In-Ga-Zn oxide (amorphous, 1:1:2 metal atomic ratio), O atom (neighbours Ga at 1.98 Å (which has 4 O), In at 2.06 Å (6 O), In at 2.09 Å (5 O); 2.55 Å from the defect) at interstitial H (charge -1; as H on metal; nearest metals Zn at 1.6 Å, Ga at 1.7 Å, Ga at 3.5 Å, In at 3.5 Å and In at 3.6 Å) by HSE06 ΔSCF on r2SCAN geometries (remark: not checked against measurements; a learned potential made the glass; usually not the lowest form at this charge; without the cell's charged background, about 0.2 eV higher per unit of positive charge) → O 1s core-level binding energy shift relative to the O average in the defect-free film -0.47 eV
Ti-doped 4H-SiC (P6₃mc, 3.0×10²¹ cm⁻³, 6.25% of C sites substituted), periodic neutral impurity centers of C1h symmetry, pseudo-cubic site with a first shell of 4 Si, pristine r2SCAN lattice vectors, non-SOC calculation by TASK on r2SCAN geometries (remark: not checked against measurements; the structure may be peculiar to so small a cell) → computed mean energy of the third-lowest impurity band in the gap (above the valence band edge) 2.40 eV, computed bottom of the third-lowest impurity band in the gap (above the valence band edge) 1.95 eV, computed top of the third-lowest impurity band in the gap (above the valence band edge) 2.77 eV, filling of the third-lowest impurity band in the gap 100 %, share on Ti of the third-lowest impurity band in the gap 56 %, share on Ti's neighbors of the third-lowest impurity band in the gap 19 %
hydroxyl-covered monoclinic HfO2(-111) with OH densities of 2.3 nm⁻² (terminal) and 2.3 nm⁻² (bridging), P atom (bonded to 3 Cl) of intact adsorbed PCl3, adsorption density 0.76 nm⁻² by PBEsol ΔSCF on r2SCAN+rVV10 geometries (remark: its lab check passed, but had no case like this; at best metastable, as a reacted form is lower; less sure, as electrons probably drifted into a level that the hole pulls down) → P 2p3/2 BE (vs. E_vac of the adsorbate-free surface, one-point calibration to experiment) 138.61 eV
layered hexagonal GaN co-doped with 16.7 cat% Zn and 16.7 cat% Hf, held flat, +2% biaxial strain relative to the wurtzite phase's (0001) plane, one Ga32Zn8Hf8N48 SQS cell by HSE06 on r2SCAN+rVV10 geometries (remark: this method missed its lab check) → computed bandgap (counting any defect levels) 2.47 eV
otherwise clean germanium (001)-(2×1) surface, reaction AsH2* → AsH* + H* (decomposition of an adsorbed fragment; the group's H moves to a surface Ge atom that is bonded to its site, and its As atom bonds to a surface Ge atom that is bonded to its site) at neighbouring atoms of two dimers in one row (Ge-AsH2 and Ge-H), cell cross-section 2.56 nm² parallel to the surface by rev-vdW-DF2//r2SCAN+rVV10 (remark: not checked against measurements) → ΔE_rxn -0.16 eV, reaction energy to the product at the most stable site found -0.41 eV
reaction Si2Cl6* → 2 SiCl3* on Ni-terminated δ-Ni2Si(100) (axes b < a < c) precovered with 1.9 PF3 per nm², 1.05 nm² of surface per periodic cell by optB88-vdW//rev-vdW-DF2 (remark: the same calculation in rev-vdW-DF2 missed its lab check on clean surfaces' barriers; close to its periodic image, so may depend on the cell's size; only an estimate, as no saddle converged) → energy barrier for the surface reaction from the adsorbed initial state 0.69 eV, reverse barrier height, Eb,rev, from products at infinite separation on the surface 2.73 eV
TiO2(110) (rutile, clean surface), C atom (in C5H7O2; bonded to O and 2 C; one of 2 alike) of reacted acetylacetone (enol) (split into C5H7O2 (on Ti) and H (on O)), adsorption density 0.87 nm⁻² by HSE06 ΔSCF on r2SCAN+rVV10 geometries (remark: not checked against measurements; other products may be lower) → core-level C 1s binding-energy shift relative to C bonded to O and 2 C in gaseous Hacac, C-O 1.25 Å, C-C 1.43 to 1.50 Å 0.07 eV
β-Si3N4(0001) covered with NH2 (6.0 nm⁻²) and NH (6.0 nm⁻²), band of the Si-N stretch of NH2 bonded to Hf and Si (mixed with the motion of the slab's own bonds; symmetric Si-N stretch of N bonded to Hf and two Si; 5 modes per cell) at the reacting site after the step N-HfCl2(NH2)* + NH3 → N-HfCl(NH2)2* + HCl (earlier: HfCl4 binds at N-H and loses Cl as HCl, then NH3 replaces the grafted group's Cl with NH2, releasing HCl), cell covering 1.5 square nanometres by r2SCAN+rVV10 (remark: the product may have lower forms) → average length of the stretching bonds 1.754 angstrom, interatomic force constant along the bond axis, from the Cartesian Hessian 17.1 eV/Å²
the aqueous cleavage of the Si-O bond of Si(OH)2F-OH by F⁻, 3 further explicit waters, etchant at 1 mol/L, associative path by DLPNO-CCSD(T)/CBS//B3LYP-D4 plus ωB97M-V/SMD solvation (remark: this method missed its lab check; the change with temperature is unreliable) → log₁₀(k_TST/s⁻¹) per bond (80 °C, [etchant] = 1 M) -0.6
adsorbed Co(CH3N(CH2)CH2CH2N(CH3)CH3)Cl2 on the mixed Co–Si-terminated (110) facet of CoSi2 by optB88-vdW//rev-vdW-DF2 (remark: the same calculation in rev-vdW-DF2 missed its lab check; some starts fell apart, so it may be short-lived) → formation energy E_f with respect to solid cobalt and gaseous CH4, NH3, HCl and H2 2.22 eV
CH3C(CH2)NCHCHN adsorbed on Al-terminated NiAl(100) by r2SCAN+rVV10//rev-vdW-DF2 (remark: the same calculation in rev-vdW-DF2 missed its lab check) → formation energy (gas-phase references: CH4, NH3, H2) 3.88 eV
heavily tellurium-doped InN (P63mc, 6.25% of the nitrogen replaced, 2.0×10²¹ dopant atoms/cm³), neutral dopants in a periodic supercell, undoped r2SCAN lattice parameters by DFT-r2SCAN (remark: not checked against measurements) → mean lattice strain Δa/a on cell relaxation 1.979 %, lattice strain parallel to c on releasing the cell constraint 2.472 %, strain normal to the c axis if the cell were allowed to relax 1.733 %, linear lattice strain per unit dopant concentration 9.87 Å^3
O interstitial near the HfO2/GaN(0001) interface, 4.4 Å into a-HfO2 from interface 2, N-face GaN(000-1)/a-HfO2, bonded to 3 Hf + 1 O for q = 0, to 4 Hf for q = -2 by DFT-r2SCAN (remark: one site in one model; a metastable level in HSE06; not converged with the cell's size; the same calculation in HSE06 missed its lab check) → E(-1/-2) − EV, with EV of GaN 0.08 eV
oxygen atom transfer between RhH(PF3)3 and N2O to give RhH(O)(PF3)3 and N2 in the gas phase by PW6B95-D3(BJ)//ωB97X-D3(BJ) (remark: the same calculation in ωB97M-V missed its lab check on activation energies; a far lower saddle may exist) → H(TS) − H(separated reactants) at 298 K for triplet step 1 of 2 201.4 kJ mol⁻¹
B3-type ZnO:La with cation-site occupancies of 4.17% La and 2.08% compensating vacancies, zero external stress, random alloy modelled by one Zn45La2O48 SQS by HSE06 on r2SCAN+rVV10 geometries (remark: not checked against measurements) → energy relative to the wurtzite-type (B4) structure 21.5 meV per formula unit
monoclinic ZrO2 (space group P21/c), Sr on Zr's site next to Ta on Zr's site, charge 0, spin 1/2, about C1 symmetry, nucleus: Zr with 7 O at 1.98 to 2.47 Å, 2.1 Å from the atom with the most spin by DD-PBE0 on HSE06 geometries (remark: this charge is never the stable one) → quadrupolar coupling constant of ⁹¹Zr -52.2 MHz, spin density integrated over the atom's Voronoi cell -0.014 electrons